When interstitial Ar in diamond cubic Si [Fd-3m] is calculated with r2SCAN (remark: may be far off, from a poor partition), the Bader charge of the Ar atom (defect charge 0) is -0.25 e.

We ran r2SCAN on the Ar interstitial (Ar_i) in quartz (SiO2) [P3_221] and found that its Bader charge of the Ar atom (defect charge 0) is -0.02 e.

When the Ar interstitial (Ar_i) in alpha-GeTe is calculated with r²SCAN+rVV10 (remark: the guest may have taken a host atom's site), the Bader charge of the Ar atom (defect charge 0) is -0.09 e and the Bader charge of the Ar atom (defect charge -2) is -0.10 e.